{"formula": "hafnium tungsten titanium oxide (Hf₂WTiO₈)", "sg": "C2, no. 5", "case": "neutral vacant O site (Va_{O}) (next to 1 Hf, 1 Ti and 1 W), supercell of 36 atoms", "xc": "hybrid DFT (HSE06)", "density of states within about 0.4 eV of the Fermi level [states/eV per atom]": 0.062, "spin polarisation near the Fermi level [%]": 96.21, "net spin moment of the cell [μB]": 6, "largest spin moment on one atom [μB]": 1.010}